Within transition-state theory on optB88-vdW//r2SCAN+rVV10 (no better than guessing on published processes), the initial uptake of HfCl4 after the inhibitor 1,3-diisopropylimidazol-2-ylidene (100 Pa; a full layer wherever it stays) on pristine W(110) compared with an amorphous Si$_{3}$N$_{4}$ surface carrying 4.3 NH$_{2}$ and 4.3 NH groups per nm² (precursor partial pressure 10 Pa) (remark: r2SCAN+rVV10 missed its lab check on sticking probabilities; first steps on ideal surfaces, not a film's selectivity; one patch of a glass that a learned potential made; the slab has a lower form; this approach missed its lab check on selectivity; uptake on Si3N4 may be too high; uptake on W(110) may be too high) is found to have a log10(R_W(110)/R_Si$_{3}$N$_{4}$) for uptake at 150 °C of 0.0, a log10(R_W(110)/R_Si$_{3}$N$_{4}$) for uptake at 250 °C of 0.0 and a log10(R_W(110)/R_Si$_{3}$N$_{4}$) for uptake at 350 °C of -0.4.
Within transition-state theory on optB88-vdW//r2SCAN+rVV10, the reaction Mo(CO)6 → Mo(CO)5* + CO* at a full inhibitor layer of 1-octanethiol (bound by OctSH → C8H17S* + ½ H2; 5.9 per nm²) on bare Mo(110) (1.54 nm² cell, gas at 10 Pa) (remark: not checked against measurements; from a constrained structure, not a true saddle; the inhibitors move aside, over an unknown barrier; the top may be a constrained point on the way into the layer; with estimated vibrations) is found to have a log10 k$_{fwd}$ (k$_{fwd}$ in s⁻¹, adsorbed reactant) at 250 °C of -53.0.